An O atom (bonded to 1 In, 2 Ga and 1 Zn; 2.82 Å from the defect) at an O vacancy (charge 0; the missing O was bonded to 2 In and 1 Zn; nearest metals In at 1.9 Å, Zn at 2.3 Å, Zn at 2.6 Å, In at 2.7 Å and Zn at 3.2 Å) in amorphous oxide with a metal composition of In:Ga:Zn = 2:1:2 was studied in r2SCAN meta-GGA (remark: not checked against measurements; a learned potential made the glass; it may ionize in a larger cell; with the core hole its sign may differ), where its initial-state O 1s binding-energy shift (relative to its element's mean in the defect-free film) equals 0.68 eV and its initial-state O 1s binding-energy shift (relative to the same atom without the defect) equals 0.13 eV. Within r2SCAN meta-GGA, an O atom (bonded to 2 In and 2 Zn; to 2 In and 1 Zn without the defect; 1.81 Å from the defect) at an O vacancy (charge +2; the missing O was bonded to 2 In and 2 Zn; nearest metals Zn at 1.8 Å, In at 2.3 Å, In at 2.3 Å, Zn at 2.8 Å and Ga at 3.3 Å) in amorphous oxide with a metal composition of In:Ga:Zn = 1:1:2 (remark: not checked against measurements; a learned potential made the glass; without the cell's charged background, about 0.2 eV higher per unit of positive charge; with the core hole its sign may differ) is found to have an initial-state O 1s binding-energy shift (relative to its element's mean in the defect-free film) of 0.17 eV and an initial-state O 1s binding-energy shift (relative to the same atom without the defect) of 0.79 eV. An O atom (bonded to 1 In and 3 Zn; 3.92 Å from the defect) at an O vacancy holding two H (charge +2; as one H on metal and a hydroxyl; the missing O was bonded to 4 Zn; nearest metals Zn at 1.9 Å, Zn at 1.9 Å, Zn at 2.0 Å, Zn at 2.0 Å and Ga at 3.6 Å) in amorphous oxide with a metal composition of In:Ga:Zn = 5:1:6 was studied in r2SCAN meta-GGA (remark: not checked against measurements; a learned potential made the glass; without the cell's charged background, about 0.2 eV higher per unit of positive charge; with the core hole its sign may differ), where its initial-state O 1s binding-energy shift (relative to its element's mean in the defect-free film) equals 0.13 eV and its initial-state O 1s binding-energy shift (relative to the same atom without the defect) equals 0.08 eV. An O atom (bonded to 2 Ga and 1 Zn; 3.01 Å from the defect) at interstitial H (charge -1; as a hydroxyl; nearest metals Zn at 2.6 Å, Ga at 2.6 Å, Zn at 2.7 Å, Zn at 2.8 Å and Ga at 2.9 Å) in gallium zinc oxide (amorphous, 1 Ga per 1 Zn) was studied in r2SCAN meta-GGA (remark: not checked against measurements; a learned potential made the glass; metals trap two of the electrons; without the cell's charged background, about 0.2 eV higher per unit of positive charge; with the core hole its sign may differ), where its initial-state O 1s binding-energy shift (relative to its element's mean in the defect-free film) equals -0.58 eV and its initial-state O 1s binding-energy shift (relative to the same atom without the defect) equals -0.05 eV.